Relaxed structures from a DFT study of interstitial C at the threading mixed (a+c) dislocation in AlN (P63mc)

They can include metastable forms and reference structures, such as a clean host or a free molecule. Learned potentials proposed many of the starting structures, and made any amorphous part.

The defect in the dipole's cell (Al336CN336, charge +2), relaxed in r2SCAN:
673
Lattice="18.421 -18.8895 1.8583 18.7425 18.8895 -2.6399 0 0 9.9566" pbc="T T T"
N 13.556 11.778 -1.626
N 22.897 11.658 -1.544
Al 27.479 7.244 -1.429
N 16.72 11.734 -1.427
N 19.839 11.695 -1.406
Al 25.936 9.861 -1.281
N 21.568 14.376 -1.262
N 18.489 14.413 -1.196
N 15.349 14.48 -1.23
Al 26.061 4.585 -1.064
Al 24.431 7.214 -1.092
Al 13.505 9.911 -1.106
Al 15.116 7.188 -0.982
Al 22.878 9.874 -1.001
Al 24.465 12.525 -1.02
Al 23.031 4.523 -0.855
Al 18.264 7.206 -0.875
Al 21.368 7.201 -0.913
Al 16.668 9.904 -0.91
Al 19.795 9.889 -0.877
N 17.316 17.143 -0.905
N 20.397 17.096 -0.945
Al 27.907 2.033 -0.773
Al 16.834 4.508 -0.796
Al 19.955 4.516 -0.774
Al 15.167 12.624 -0.85
Al 18.32 12.59 -0.754
Al 21.417 12.569 -0.807
Al 24.843 1.858 -0.695
Al 34.519 0.995 -0.602
Al 31.434 1.223 -0.621
Al 18.676 1.817 -0.587
Al 21.762 1.823 -0.618
Al 29.589 -0.5 -0.537
Al 16.997 15.328 -0.52
Al 20.093 15.284 -0.542
Al 26.652 -0.8 -0.436
N 31.866 4.676 -0.338
Al 18.922 18.01 -0.234
Al 9.444 0.45 -0.067
Al 33.411 3.71 -0.097
N 30.403 -4.316 0.046
N 7.099 4.415 -0.008
Al 28.672 -3.467 0.109
Al 6.559 0.779 0.064
Al 3.507 0.869 0.08
Al 13.176 -3.685 0.223
N 28.952 4.671 0.292
N 8.836 7.1 0.309
Al 5.434 3.537 0.397
N 10.376 4.27 0.485
N 27.425 7.264 0.45
N 10.404 9.913 0.475
Al 30.359 -6.172 0.602
N 8.718 -4.666 0.625
Al 8.623 3.428 0.608
N 25.891 9.889 0.604
Al 11.765 -6.372 0.694
Al 30.527 3.951 0.686
Al 7.193 6.202 0.705
N 11.966 7.116 0.669
N 7.172 -7.273 0.783
N 26.043 4.567 0.815
N 24.407 7.216 0.793
N 13.518 9.942 0.806
Al 29.003 6.429 0.861
N 15.127 7.189 0.929
N 22.847 9.892 0.89
N 24.409 12.565 0.867
Al 10.254 -9.017 0.96
Al 10.272 -3.872 0.987
N 32.652 -1.613 1.009
N 13.678 4.41 0.969
N 23.038 4.511 1.036
N 18.269 7.206 1.027
N 21.362 7.202 0.982
Al 27.466 9.02 1.025
N 16.666 9.922 0.996
N 19.779 9.904 1.021
N 27.957 1.966 1.106
N 16.854 4.492 1.111
N 19.971 4.505 1.125
Al 10.361 6.115 1.052
N 18.287 12.616 1.147
N 21.373 12.598 1.088
N 15.155 12.659 1.052
Al 8.745 -6.412 1.193
N 5.825 -4.574 1.168
Al 32.281 -3.425 1.208
N 24.869 1.832 1.201
Al 11.935 8.957 1.222
N 29.559 -0.541 1.325
N 34.521 1.019 1.3
N 31.471 1.324 1.269
N 12.502 1.61 1.329
N 15.605 1.761 1.31
N 18.699 1.8 1.315
N 21.787 1.804 1.282
Al 25.974 6.357 1.291
N 26.645 -0.823 1.449
Al 27.606 3.759 1.366
Al 13.558 6.249 1.431
Al 24.407 8.991 1.363
Al 13.525 11.764 1.407
N 16.9 15.348 1.376
N 20.019 15.32 1.355
N 7.796 -1.968 1.5
N 20.513 -0.906 1.513
N 23.59 -0.893 1.488
Al 12.161 3.434 1.544
Al 22.924 6.31 1.535
Al 15.085 9.008 1.486
Al 22.915 11.653 1.546
N 4.731 -1.835 1.617
N 11.321 -1.331 1.629
N 14.351 -0.997 1.627
N 17.433 -0.919 1.557
Al 24.604 3.644 1.621
Al 16.718 6.306 1.606
Al 19.84 6.308 1.635
Al 18.23 9.004 1.601
Al 21.336 8.988 1.558
Al 16.708 11.712 1.646
N 22.326 -14.387 1.718
N 19.209 -14.339 1.733
Al 7.387 -3.748 1.727
N 19.233 -3.614 1.736
N 22.323 -3.613 1.705
N 25.437 -3.583 1.735
Al 34.285 -0.801 1.672
Al 15.321 3.577 1.719
Al 21.543 3.614 1.741
Al 19.84 11.681 1.674
N 18.854 18.047 1.663
Al 31.304 -0.52 1.799
N 9.415 0.484 1.794
Al 26.474 1.025 1.841
Al 18.448 3.61 1.772
N 33.383 3.774 1.771
Al 15.258 14.439 1.769
Al 21.554 14.355 1.82
N 16.151 -14.274 1.884
N 20.932 -11.687 1.87
N 24.08 -11.737 1.931
N 19.427 -8.994 1.947
N 22.547 -9.02 1.925
N 17.839 -6.311 1.946
N 20.934 -6.317 1.859
N 24.059 -6.319 1.894
N 16.169 -3.636 1.85
Al 23.364 0.929 1.914
Al 29.636 1.494 1.926
Al 18.46 14.384 1.865
Al 18.859 -17.975 1.975
N 17.833 -11.648 1.964
N 25.69 -9.032 2.05
Al 4.405 -3.643 1.993
N 6.565 0.82 1.953
Al 14.126 0.83 2.006
N 3.52 0.896 1.977
Al 17.193 0.895 1.983
Al 20.274 0.908 1.959
Al 33.062 1.992 2.047
N 16.339 -8.984 2.116
N 27.202 -6.285 2.059
N 13.15 -3.76 2.089
N 28.624 -3.475 2.092
Al 25.164 -1.747 2.147
Al 28.254 -1.55 2.131
Al 20.374 17.072 2.129
Al 20.737 -15.294 2.224
N 14.764 -11.612 2.227
N 14.775 -6.344 2.169
Al 19.005 -1.803 2.192
Al 22.079 -1.795 2.157
Al 11.174 0.519 2.178
Al 17.291 17.117 2.162
Al 17.668 -15.252 2.305
Al 15.941 -1.827 2.272
Al 9.491 -1.495 2.335
Al 6.351 -1.017 2.287
N 5.457 3.574 2.304
Al 19.373 -12.579 2.45
Al 22.472 -12.618 2.426
N 13.264 -8.974 2.43
Al 17.729 -4.509 2.438
Al 20.792 -4.508 2.356
Al 23.887 -4.497 2.362
Al 26.989 -4.461 2.442
Al 12.899 -1.971 2.388
Al 3.255 -0.923 2.355
N 30.397 3.679 2.444
Al 20.977 -9.904 2.504
Al 19.396 -7.202 2.51
Al 22.492 -7.216 2.478
N 30.379 -6.128 2.544
N 8.643 3.44 2.501
Al 16.317 -12.534 2.631
N 11.721 -11.596 2.644
Al 17.896 -9.88 2.607
Al 24.096 -9.937 2.551
Al 25.622 -7.213 2.583
N 11.713 -6.342 2.573
Al 14.713 -4.554 2.64
N 7.223 6.225 2.615
Al 16.339 -7.206 2.677
Al 8.199 1.592 2.657
Al 5.119 1.743 2.668
Al 2.042 1.803 2.678
N 28.955 6.367 2.739
Al 27.236 -9.96 2.755
N 10.202 -8.993 2.84
N 10.143 -3.655 2.759
Al 31.954 4.59 2.779
Al 14.836 -9.855 2.862
Al 28.771 -7.148 2.875
N 27.422 8.986 2.907
Al 13.294 -12.473 3.013
Al 13.293 -7.208 2.994
Al 30.313 -4.302 3.03
N 10.417 6.124 2.974
N 8.687 -6.358 3.071
Al 11.701 -4.553 3.09
N 32.067 -3.499 3.107
Al 7.102 4.372 3.055
N 11.97 8.961 3.14
Al 11.786 -9.848 3.246
N 27.516 3.681 3.231
N 25.926 6.319 3.176
N 13.584 6.242 3.341
N 24.371 8.971 3.251
N 13.553 11.786 3.321
Al 10.262 -7.244 3.437
N 12.14 3.449 3.436
Al 29.076 4.631 3.408
N 22.886 6.285 3.429
Al 8.803 7.077 3.371
N 15.102 9.014 3.395
N 22.898 11.657 3.434
N 24.543 3.605 3.511
N 16.713 6.297 3.511
N 19.816 6.294 3.535
Al 27.48 7.246 3.549
N 18.224 9.01 3.503
N 21.316 8.982 3.453
Al 10.362 9.881 3.538
N 7.282 -3.661 3.593
N 34.214 -0.782 3.562
N 15.298 3.56 3.625
N 21.498 3.582 3.639
Al 10.413 4.287 3.567
N 16.713 11.742 3.555
N 19.84 11.693 3.572
Al 8.837 -4.622 3.743
N 31.271 -0.555 3.676
N 26.413 0.995 3.744
N 18.415 3.587 3.675
Al 11.946 7.11 3.729
Al 25.936 9.862 3.697
N 21.575 14.374 3.713
N 15.351 14.505 3.697
N 23.318 0.89 3.816
N 29.559 1.363 3.811
N 18.51 14.407 3.767
N 18.866 -17.953 3.875
Al 7.22 -7.252 3.882
N 4.326 -3.596 3.883
N 14.099 0.797 3.901
N 17.157 0.862 3.882
N 20.233 0.874 3.86
N 33.036 2.041 3.928
Al 26.057 4.593 3.912
Al 24.43 7.216 3.886
Al 13.51 9.908 3.861
N 28.169 -1.535 3.997
Al 13.653 4.445 4.03
Al 15.116 7.188 3.994
Al 22.878 9.874 3.977
Al 24.466 12.525 3.957
N 20.401 17.097 4.031
N 20.75 -15.27 4.126
N 18.964 -1.838 4.091
N 22.04 -1.83 4.058
N 25.127 -1.784 4.053
Al 32.618 -1.655 4.056
N 11.153 0.552 4.053
Al 23.026 4.529 4.123
Al 18.262 7.207 4.102
Al 21.366 7.202 4.065
Al 16.666 9.907 4.066
Al 19.795 9.889 4.1
Al 15.162 12.643 4.119
N 17.319 17.154 4.07
N 17.668 -15.229 4.2
N 15.899 -1.867 4.168
N 9.431 -1.384 4.237
N 6.287 -0.961 4.189
Al 27.892 2.056 4.192
Al 16.833 4.508 4.182
Al 19.953 4.518 4.204
Al 18.324 12.588 4.221
Al 21.419 12.568 4.169
N 19.37 -12.562 4.346
N 22.485 -12.594 4.329
Al 5.839 -4.596 4.267
N 17.684 -4.54 4.331
N 20.755 -4.533 4.256
N 23.846 -4.522 4.269
N 26.903 -4.481 4.327
N 12.878 -2.026 4.266
N 3.188 -0.878 4.255
Al 31.426 1.237 4.343
Al 24.824 1.88 4.28
N 20.974 -9.897 4.404
N 19.372 -7.213 4.406
N 22.486 -7.223 4.382
Al 34.505 0.987 4.364
Al 12.502 1.672 4.4
Al 15.586 1.789 4.385
Al 18.672 1.818 4.391
Al 21.753 1.826 4.36
Al 17.069 15.334 4.45
Al 20.111 15.283 4.433
N 16.296 -12.517 4.518
N 17.874 -9.876 4.499
N 24.112 -9.926 4.459
N 25.642 -7.215 4.498
N 14.651 -4.592 4.524
Al 26.567 -0.714 4.548
Al 29.549 -0.432 4.466
N 8.145 1.66 4.548
Al 17.39 -17.037 4.597
N 16.296 -7.222 4.566
Al 28.235 -3.28 4.615
Al 7.744 -2.043 4.6
Al 17.41 -0.896 4.635
Al 20.48 -0.885 4.592
Al 23.542 -0.862 4.565
N 1.989 1.844 4.576
N 5.073 1.792 4.566
N 31.867 4.674 4.642
N 27.268 -9.96 4.672
N 14.795 -9.869 4.748
Al 4.702 -1.866 4.695
Al 11.292 -1.213 4.725
Al 14.335 -0.956 4.704
Al 18.936 18.016 4.744
Al 19.248 -14.371 4.816
Al 22.348 -14.417 4.792
N 28.81 -7.148 4.799
Al 19.207 -3.597 4.817
Al 22.27 -3.594 4.784
Al 25.324 -3.55 4.821
N 13.241 -12.518 4.891
Al 20.944 -11.7 4.948
N 13.235 -7.238 4.878
Al 20.916 -6.307 4.937
Al 16.163 -3.611 4.937
Al 9.442 0.45 4.911
Al 33.412 3.707 4.882
Al 16.211 -14.311 4.975
Al 24.072 -11.752 5.001
Al 19.434 -8.993 5.029
Al 22.535 -9.022 5
Al 17.839 -6.299 5.03
Al 24.022 -6.309 4.963
N 11.616 -4.634 4.958
Al 6.557 0.779 5.042
N 7.099 4.417 4.971
Al 17.867 -11.66 5.051
N 11.739 -9.879 5.126
Al 25.664 -9.038 5.12
Al 27.149 -6.249 5.135
Al 3.503 0.869 5.057
Al 16.364 -8.982 5.205
N 29.992 -4.312 5.159
Al 13.175 -3.684 5.202
Al 14.817 -11.635 5.322
N 10.203 -7.279 5.315
Al 14.795 -6.323 5.264
N 28.958 4.67 5.271
N 8.837 7.104 5.288
Al 5.434 3.538 5.375
N 27.427 7.263 5.428
Al 13.308 -8.984 5.525
N 10.375 4.27 5.462
N 10.409 9.921 5.454
Al 30.346 -6.282 5.603
N 8.719 -4.665 5.603
Al 8.622 3.428 5.587
N 11.966 7.113 5.647
N 25.893 9.888 5.582
Al 11.784 -11.621 5.742
Al 11.765 -6.372 5.673
Al 30.53 3.938 5.661
Al 7.195 6.205 5.685
N 7.172 -7.273 5.761
N 26.043 4.568 5.793
Al 29.005 6.427 5.838
N 24.408 7.216 5.772
N 13.544 9.911 5.778
N 24.412 12.565 5.844
Al 10.254 -9.017 5.938
N 13.678 4.408 5.947
N 15.133 7.179 5.907
N 22.849 9.891 5.869
Al 10.273 -3.871 5.965
N 32.675 -1.526 5.97
N 23.037 4.512 6.015
Al 10.362 6.115 6.031
N 18.27 7.203 6.005
N 21.363 7.201 5.961
Al 27.467 9.019 6.003
N 16.672 9.913 5.973
N 19.782 9.901 5.999
N 15.181 12.664 6.031
N 5.827 -4.575 6.146
N 27.954 1.972 6.076
N 16.855 4.489 6.089
N 19.971 4.504 6.104
N 18.301 12.616 6.124
N 21.379 12.598 6.066
Al 8.745 -6.412 6.171
N 31.47 1.357 6.236
N 24.865 1.838 6.181
Al 11.943 8.952 6.199
N 29.559 -0.502 6.324
N 34.527 1.05 6.271
N 12.502 1.609 6.307
N 15.605 1.76 6.289
N 18.698 1.799 6.293
N 21.785 1.804 6.26
Al 27.608 3.763 6.342
Al 25.975 6.358 6.269
Al 24.409 8.99 6.342
N 20.047 15.321 6.332
N 16.984 15.352 6.349
C 29.655 -3.866 6.423
Al 32.652 -3.253 6.417
N 26.618 -0.786 6.438
Al 13.559 6.245 6.409
Al 13.577 11.702 6.417
N 17.335 -17 6.492
N 28.409 -3.301 6.516
N 7.797 -1.967 6.478
N 17.432 -0.92 6.535
N 20.511 -0.906 6.492
N 23.582 -0.89 6.464
Al 12.161 3.433 6.523
Al 22.925 6.31 6.514
Al 15.097 8.99 6.47
Al 21.339 8.986 6.537
Al 22.919 11.652 6.524
N 4.733 -1.835 6.594
N 11.321 -1.332 6.607
N 14.35 -0.997 6.606
Al 24.604 3.648 6.603
Al 16.721 6.301 6.586
Al 19.841 6.307 6.614
Al 18.236 8.999 6.58
Al 16.729 11.697 6.621
N 18.877 18.051 6.641
N 22.325 -14.386 6.696
N 19.207 -14.34 6.711
Al 7.39 -3.749 6.705
N 19.233 -3.615 6.716
N 22.323 -3.612 6.689
N 25.436 -3.569 6.734
Al 34.324 -0.749 6.658
Al 15.321 3.576 6.697
Al 21.543 3.614 6.72
Al 19.849 11.676 6.653
N 20.932 -11.686 6.848
N 20.936 -6.317 6.838
N 16.168 -3.637 6.829
Al 31.308 -0.478 6.78
N 9.415 0.484 6.773
Al 26.472 1.051 6.839
Al 18.449 3.609 6.751
N 33.382 3.783 6.753
Al 15.427 14.41 6.838
Al 21.57 14.352 6.801
N 16.149 -14.276 6.861
N 24.082 -11.732 6.91
N 17.833 -11.648 6.943
N 19.428 -8.994 6.926
N 22.55 -9.018 6.904
N 17.839 -6.312 6.925
N 24.065 -6.312 6.87
N 6.566 0.82 6.931
Al 20.274 0.908 6.939
Al 23.363 0.932 6.894
Al 29.641 1.529 6.919
Al 18.509 14.378 6.86
Al 18.851 -17.978 6.95
N 25.7 -9.017 7.031
Al 4.41 -3.644 6.97
Al 14.126 0.83 6.985
N 3.521 0.897 6.955
Al 17.192 0.895 6.962
Al 33.063 2.004 7.031
N 16.339 -8.984 7.094
N 14.776 -6.345 7.148
N 27.235 -6.218 7.051
N 13.15 -3.76 7.068
Al 22.078 -1.793 7.14
Al 25.154 -1.731 7.136
Al 28.23 -1.49 7.098
Al 20.39 17.072 7.111
Al 20.735 -15.295 7.202
N 14.764 -11.613 7.206
Al 19.004 -1.803 7.172
Al 11.174 0.519 7.156
Al 17.329 17.122 7.152
Al 17.666 -15.255 7.281
Al 20.794 -4.508 7.337
Al 15.941 -1.828 7.251
Al 9.492 -1.495 7.314
Al 6.353 -1.017 7.265
Al 3.259 -0.922 7.333
N 5.457 3.575 7.282
Al 19.373 -12.58 7.428
Al 22.474 -12.616 7.405
N 13.265 -8.975 7.409
Al 17.729 -4.51 7.417
Al 23.892 -4.493 7.351
Al 12.899 -1.971 7.366
N 30.389 3.669 7.425
Al 20.98 -9.903 7.482
Al 24.102 -9.929 7.529
Al 19.398 -7.202 7.488
Al 22.498 -7.212 7.456
N 30.484 -6.229 7.517
Al 27.009 -4.396 7.47
N 8.642 3.441 7.48
Al 16.317 -12.536 7.609
N 11.723 -11.596 7.621
Al 17.897 -9.88 7.585
Al 25.64 -7.191 7.556
N 11.713 -6.342 7.551
Al 14.714 -4.555 7.619
Al 8.199 1.593 7.636
Al 5.12 1.744 7.646
N 7.225 6.228 7.593
Al 27.241 -9.954 7.737
Al 16.339 -7.206 7.656
N 10.144 -3.656 7.737
Al 2.045 1.805 7.656
N 28.954 6.362 7.717
Al 14.836 -9.855 7.84
N 10.203 -8.994 7.819
Al 31.947 4.591 7.758
Al 28.814 -7.142 7.878
N 27.422 8.985 7.886
Al 13.294 -12.476 7.991
Al 13.293 -7.208 7.973
N 8.688 -6.359 8.05
Al 7.103 4.373 8.034
N 10.418 6.125 7.953
Al 11.702 -4.553 8.069
N 11.976 8.958 8.115
Al 11.787 -9.848 8.224
Al 30.769 -4.439 8.17
N 32.384 -3.425 8.186
N 27.517 3.662 8.212
N 25.927 6.313 8.155
N 24.371 8.969 8.23
N 13.585 6.241 8.32
Al 8.806 7.08 8.349
Al 10.263 -7.245 8.415
N 12.14 3.448 8.414
Al 29.07 4.628 8.389
N 22.888 6.282 8.408
N 15.101 9.012 8.38
N 21.316 8.982 8.432
N 34.265 -0.759 8.545
N 24.55 3.593 8.493
Al 10.414 4.287 8.546
N 16.714 6.296 8.491
N 19.817 6.292 8.514
N 18.226 9.007 8.482
Al 10.377 9.89 8.517
N 7.285 -3.661 8.57
N 31.322 -0.561 8.645
N 15.299 3.559 8.604
N 21.501 3.58 8.618
Al 8.839 -4.623 8.721
N 26.446 0.954 8.74
N 18.417 3.586 8.654
Al 11.947 7.111 8.707
N 20.238 0.873 8.84
N 23.329 0.884 8.795
N 29.569 1.328 8.797
N 18.867 -17.948 8.852
Al 7.222 -7.253 8.86
N 4.335 -3.596 8.861
N 14.1 0.796 8.88
N 17.16 0.862 8.86
N 33.04 2.04 8.914
N 22.058 -1.829 9.04
N 25.157 -1.791 9.032
N 28.277 -1.724 8.991
N 11.155 0.551 9.03
Al 13.654 4.445 9.009
N 20.751 -15.268 9.104
N 15.903 -1.867 9.146
N 18.971 -1.838 9.07
Al 32.692 -1.626 9.072
N 17.669 -15.221 9.177
Al 5.845 -4.597 9.245
N 20.777 -4.53 9.236
N 12.88 -2.026 9.245
N 9.433 -1.385 9.216
N 6.291 -0.96 9.167
N 3.198 -0.876 9.232
N 19.371 -12.559 9.324
N 22.487 -12.592 9.307
N 17.692 -4.539 9.31
N 23.912 -4.515 9.253
N 20.977 -9.893 9.382
N 24.118 -9.92 9.436
N 19.377 -7.21 9.384
N 22.498 -7.216 9.36
N 27.145 -4.419 9.392
Al 12.503 1.672 9.378
Al 15.588 1.788 9.364
N 16.296 -12.514 9.496
N 17.876 -9.874 9.477
N 16.297 -7.221 9.545
N 25.662 -7.198 9.467
N 14.653 -4.591 9.502
Al 23.569 -0.867 9.547
N 8.147 1.66 9.526
N 5.076 1.792 9.545
Al 17.398 -17.024 9.577
Al 7.746 -2.043 9.579
Al 17.415 -0.897 9.613
Al 20.491 -0.887 9.571
N 1.994 1.845 9.554
N 27.275 -9.954 9.652
N 14.794 -9.869 9.727
Al 4.709 -1.867 9.674
Al 11.293 -1.213 9.704
Al 14.337 -0.956 9.682
Al 19.25 -14.367 9.794
Al 22.349 -14.415 9.77
N 28.839 -7.143 9.782
Al 19.218 -3.597 9.795
Al 22.304 -3.594 9.76
Al 25.426 -3.544 9.797
N 13.237 -12.518 9.869
Al 20.946 -11.698 9.927
N 13.236 -7.238 9.857
Al 20.923 -6.305 9.915
Al 24.039 -6.305 9.944
N 11.617 -4.634 9.936
Al 16.167 -3.611 9.914
Al 16.212 -14.305 9.955
Al 17.868 -11.658 10.029
Al 24.074 -11.749 9.978
Al 19.436 -8.991 10.007
Al 22.539 -9.018 9.978
Al 17.842 -6.299 10.008
N 11.738 -9.88 10.105
Al 25.671 -9.031 10.096
Al 27.188 -6.264 10.111
Al 16.364 -8.982 10.183
Al 14.796 -6.323 10.242
Al 14.815 -11.635 10.3
N 10.203 -7.279 10.294
Al 13.308 -8.984 10.504
Al 11.781 -11.621 10.721
N 17.344 -16.994 11.474
